Compound; Theory; Remark; E(physisorbed system) − E(clean surface) − E(free adsorbate) [eV]
one He atom on free-standing graphene with a divacancy whose 4 rim atoms are replaced by N; RPBE-D3(0) on r2SCAN+rVV10 geometries; r2SCAN+rVV10 missed its lab check on the few such cases measured; -0.040